r²SCAN+rVV10 on rescaled r²SCAN geometries predicts that O trapped at a vacancy of Ta in Ta4N5 in I4/m (O next to 3 Ta and 1 N, host N displaced off the lattice sites, including the vacancy's formation, O taken from H2O with release of H2, removed Ta referred to the pure element) (remark: not checked against measurements) has a solution energy (without zero-point energy) of 4.45 eV and a solution energy (with zero-point energy from r2SCAN) of 4.22 eV. RPBE//rev-vdW-DF2 predicts that *CF2O → *CFO + *F over Ir(100) (remark: the reactant is unbound in this method, so this means little) has an activation barrier from the adsorbed reactant of 0.10 eV.